Simulation summary

BeZn$_{3}$Te$_{4}$ (I$\bar{4}$2m), biaxially strained by +1% in the (001) plane
functional: DSH
computed VBM–CBM gap: 3.01 eV

Zr$_{3}$Ge (Pm$\bar{3}$m), constrained to the Ti$_{3}$Ge lattice
functional: r²SCAN
electronic DOS in a window of about ±0.2 eV centered on the Fermi energy: 0.895 states/eV per atom
mean magnitude of the group velocity on the Fermi surface: 4.650 10⁵ m/s
Drude plasma energy ħω_p averaged over directions: 6.265 eV
orientation-averaged ρλ product: 6.597 10⁻¹⁶ Ω m²

In$_{2}$Al$_{3}$As$_{2}$Sb$_{3}$ (R3m), biaxially strained by -3% in the (0001) plane
functional: HSE06
computed VBM–CBM gap: 1.03 eV

Ga$_{3}$Al$_{2}$N$_{4}$P (Cm), biaxially strained by -1% in the (010) plane
functional: HISS
computed VBM–CBM gap: 2.13 eV

ZnYGaSn (Pmmm)
functional: LDA
remark: doubtful
mean magnitude of the group velocity on the Fermi surface: 6.453 10⁵ m/s

Ge$_{5}$SSe$_{3}$Te (R3m), at 6 GPa
functional: GGA-PBEsol
remark: without LO-TO splitting
maximum zone-center phonon frequency (no LO-TO splitting): 248 1/cm

Y$_{2}$Si$_{2}$CN$_{6}$ (Immm)
functional: LDA
remark: doubtful: it includes the strain energy of another functional's geometry
E$_{mix}$ (ref. Y$_{2}$C$_{3}$N$_{6}$ and Y$_{2}$Si$_{3}$N$_{6}$, both C2/m): 247.2 meV atom⁻¹

Ca$_{4}$SiGeO$_{8}$ (F222)
functional: HISS
incompressibility: 107 GPa